Simulation summary

Calculations on BaEu5Ca2Mg4 (No. 139) with DFT (PBEsol) yield a Poisson's ratio (Voigt–Reuss–Hill average) of 0.266, a polycrystalline longitudinal elastic wave velocity v_l of 2.833 km/s, a transverse acoustic velocity v_T in polycrystalline form of 1.599 km/s and an elastic-constant Debye temperature T_D of 161.7 K.
Calculations on Y2Sc6C (No. 225) with DFT (PBEsol) yield a Poisson's ratio (Voigt–Reuss–Hill average) of 0.319, a polycrystalline longitudinal elastic wave velocity v_l of 4.612 km/s, a transverse acoustic velocity v_T in polycrystalline form of 2.377 km/s and an elastic-constant Debye temperature T_D of 278.2 K.
Calculations on W2IrPt (Pmmm) with DFT (PBEsol) yield a Poisson's ratio (Voigt–Reuss–Hill average) of 0.263, a polycrystalline longitudinal elastic wave velocity v_l of 5.333 km/s, a transverse acoustic velocity v_T in polycrystalline form of 3.023 km/s and an elastic-constant Debye temperature T_D of 406.8 K.
Calculations on NaSrIrH6 (F-43m) with DFT (PBEsol) yield a Poisson's ratio (Voigt–Reuss–Hill average) of 0.248, a polycrystalline longitudinal elastic wave velocity v_l of 3.838 km/s, a transverse acoustic velocity v_T in polycrystalline form of 2.222 km/s and an elastic-constant Debye temperature T_D of 327.9 K.
With N12, we obtain for HfCuGaAl (No. 47) a Poisson's ratio (Voigt–Reuss–Hill average) of 0.196, a polycrystalline longitudinal elastic wave velocity v_l of 4.906 km/s, a transverse acoustic velocity v_T in polycrystalline form of 3.018 km/s and an elastic-constant Debye temperature T_D of 397.5 K.
Calculations on Ra2YMoO6 (No. 225) with DFT (PBEsol) yield a Poisson's ratio (Voigt–Reuss–Hill average) of 0.267, a polycrystalline longitudinal elastic wave velocity v_l of 5.627 km/s, a transverse acoustic velocity v_T in polycrystalline form of 3.171 km/s and an elastic-constant Debye temperature T_D of 426.9 K.
With DFT (PBEsol), we obtain for TaMoIr2 (No. 47) a Poisson's ratio (Voigt–Reuss–Hill average) of 0.289, a polycrystalline longitudinal elastic wave velocity v_l of 5.379 km/s, a transverse acoustic velocity v_T in polycrystalline form of 2.932 km/s and an elastic-constant Debye temperature T_D of 394.3 K.
Calculations on WRuCoPt (Pmmm) with DFT (PBEsol) yield a Poisson's ratio (Voigt–Reuss–Hill average) of 0.268, a polycrystalline longitudinal elastic wave velocity v_l of 5.713 km/s, a transverse acoustic velocity v_T in polycrystalline form of 3.216 km/s and an elastic-constant Debye temperature T_D of 448.3 K.
Calculations on TaCo3S4 (P-43m) with DFT (PBEsol) (remark: not the ground state) yield a Poisson's ratio (Voigt–Reuss–Hill average) of 0.236, a polycrystalline longitudinal elastic wave velocity v_l of 3.408 km/s, a transverse acoustic velocity v_T in polycrystalline form of 2.004 km/s and an elastic-constant Debye temperature T_D of 252.4 K.
With DFT (PBEsol), we obtain for Zr3As4 (No. 220) a Poisson's ratio (Voigt–Reuss–Hill average) of 0.267, a polycrystalline longitudinal elastic wave velocity v_l of 5.512 km/s, a transverse acoustic velocity v_T in polycrystalline form of 3.108 km/s and an elastic-constant Debye temperature T_D of 387.1 K.
With DFT (PBEsol), we obtain for TiAg3Se4 (No. 215) a Poisson's ratio (Voigt–Reuss–Hill average) of 0.371, a polycrystalline longitudinal elastic wave velocity v_l of 2.590 km/s, a transverse acoustic velocity v_T in polycrystalline form of 1.173 km/s and an elastic-constant Debye temperature T_D of 129.0 K.
Calculations on CrNiIrPt (No. 47) with DFT (PBEsol) yield a Poisson's ratio (Voigt–Reuss–Hill average) of 0.280, a polycrystalline longitudinal elastic wave velocity v_l of 5.352 km/s, a transverse acoustic velocity v_T in polycrystalline form of 2.960 km/s and an elastic-constant Debye temperature T_D of 418.5 K.